Simulation summary

rev-vdW-DF2 gives Ru(cyclo[CCHCHCHCH])* on Ru(101̄5) a shortest bond between an Ru atom of the adsorbate and an Ru atom of the surface of 2.47 angstrom, a shortest C–Ru bond length between adsorbate and surface of 2.15 angstrom, a r(Ru–C) within the adsorbate of 2.07 angstrom and a d_max(C-C) within the adsorbate of 1.47 angstrom.